Calculated properties

PET-OMat-S (machine-learned potential) predicts that the zirconium cobalt silicide ZrCoSi2 [Pmn2_1] has a min. optical phonon freq. at Γ (imag. as negative) of 123.8 1/cm. TPSS gives WMoSe2Te2 [Pm] (uniaxially strained by -2% along [100]) a density of states within about 0.4 eV of the Fermi energy of 0.284 states/eV per atom. In the lab, CuCl (F-43m) shows a hole mass of 1.8 m_e (from exciton reduced and total masses, exciton spectroscopy). GFN1-xTB (tight binding) predicts that zinc-blende CuCl [F-43m] has a harmonic mean of the directional hole effective masses of 2.407 mₑ. LDA gives 6H-GeC [P6_3mc] (initially P63mc, polymorph 2) a relative energy E_rel (reference: R-3m structure) of -100.5 meV per atom.